{"compound": "Ta at the Σ11 (113) symmetric tilt grain boundary about [1-10] in bcc Mo", "system": "one solute per 0.99 nm² of boundary area", "method": "r2SCAN", "remark": "not checked against measurements", "ΔE_seg,FS from substitutional bulk Mo, minimum-energy site on either fracture surface, negative if bound [eV]": 0.06}
{"compound": "W at the Mo(110)/TaN(0001) coincidence interface with Ta-terminated WC-type TaN", "system": "1.05 nm² of interface per solute atom, surface cell ratio 15:14, relative rotation 0.4°, residual TaN strain 1.4% / -0.7%", "method": "r2SCAN", "remark": "not checked against measurements; an idealized interface, with no sites tried inside the TaN; the host has moments that may be an artifact", "surface segregation energy E_seg^surf relative to substitution in bulk Mo, solute on the TaN fracture surface (negative if bound) [eV]": 1.63}
{"compound": "S at the coincidence interface of Mo(110) with N-terminated TiN(111)", "system": "one solute atom per 0.98 nm², matched at 14:13 surface cells, rotated by 0.8°, TiN strained by 0.2% and -2.7%", "method": "r2SCAN", "remark": "not checked against measurements; an idealized interface, with no sites tried inside the TiN; the fracture surfaces are metastable", "surface segregation energy E_seg^surf relative to substitution in bulk Mo, solute on the TiN fracture surface (negative if bound) [eV]": -1.39}
{"compound": "Cu at the coincidence interface of Mo(110) with β-Si3N4(0001)", "system": "one solute atom per 1.05 nm², matched at 15:2 surface cells, rotated by 19.5°, Si3N4 strained by 3.6% and 1.5%", "method": "r2SCAN", "remark": "not checked against measurements; an idealized interface, with no sites tried inside the Si3N4; the fracture surfaces are metastable; may not be fully relaxed; includes a transfer of charge that parted faces wouldn't have", "surface segregation energy E_seg^surf relative to substitution in bulk Mo, solute on the Si3N4 fracture surface (negative if bound) [eV]": -1.61}